DFT results

Mn4S3Te [Cm] (on the lattice of Cd4S3Te) was studied in HSE12s, where its magnetization M equals 2.50 μB/atom. TiVRhGa [F-43m] was studied in DFT-LDA, where its magnetization M equals 0.72 μB/atom. MoCuNi2 [I4/mmm] (on the lattice of MoPtNi2) was studied in r²SCAN, where its magnetization M equals 0.30 μB/atom. VRuPtAu [Pmmm] (+3% biaxial strain in the (100) plane) was studied in r²SCAN+D3(BJ)-ATM (remark: doubtful), where its magnetization M equals 0.05 μB/atom. Within MS-PBEl, Mn2FeCoNi8 [Fmmm] (remark: not the ground state) is found to have a magnetization M of 1.42 μB/atom. VSe2 [R-3m] was studied in rVV10+SOC, where its magnetization M equals 0.25 μB/atom. Zr3V3SiAs2 [P-62m] was studied in r²SCAN, where its magnetization M equals 0.48 μB/atom. Within DFT-LDA, VRuCuAu [Pmmm] is found to have a magnetization M of 0.21 μB/atom. Within r²SCAN+SOC, Ca2FeO3 [Immm] is found to have a magnetization M of 0.51 μB/atom. Within DFT-LDA, rhombohedral BiFeO3 (+2% biaxial strain in the (10-10) plane, other dimensions held) is found to have a magnetization M of 0.00 μB/atom. Measurements on BiFeO3 (perovskite) find a saturation moment per atom of 0.01 μB (in a saturating field, 5 K, weak ferromagnetism of canted antiferromagnet, epitaxial film, SQUID magnetometry). MnCuPtAu [Pmmm] (on the lattice of MnIrPtAu) was studied in GGA-PBEsol, where its magnetization M equals 0.00 μB/atom. Within GGA-PBEsol, VFeIrNi [P-1] (remark: doubtful) is found to have a magnetization M of 0.38 μB/atom. Ba2FeSbO6 [Fm-3m] was studied in SCAN (remark: not the ground state), where its magnetization M equals 0.50 μB/atom. MnCoNi4 [Pmm2] (at 20 GPa) was studied in GGA-PBEsol, where its magnetization M equals 0.69 μB/atom. Within r²SCAN, MnPtF6 [R-3] is found to have a magnetization M of 0.00 μB/atom. Y3Fe2Mg [P4/mmm] was studied in GGA-PBEsol (remark: doubtful), where its magnetization M equals 0.42 μB/atom. Within vdW-DF-cx, CdCrF6 [R-3] (on the lattice of ZnCrF6) is found to have a magnetization M of 0.25 μB/atom. Within LDA (VWN), Fe3Al2Pb [P-3m1] is found to have a magnetization M of 0.16 μB/atom. Within GGA-PBEsol, SrPdNi4 [P-6m2] is found to have a magnetization M of 0.35 μB/atom. Within r²SCAN, NbRhBi [F-43m] (remark: doubtful) is found to have a magnetization M of 0.33 μB/atom. Within vdW-DF-cx, rutile VO2 [P42/mnm] is found to have a magnetization M of 0.32 μB/atom. Within GGA-PBEsol, Eu2FeH6 [Fm-3m] (-0.5% biaxial strain in the (001) plane) is found to have a magnetization M of 1.56 μB/atom. Sr3NiO4 [R-3c] was studied in LDA+U, where its magnetization M equals 0.25 μB/atom. FeCuN [P4/nmm] (at 12 GPa) was studied in HSE, where its magnetization M equals 1.40 μB/atom.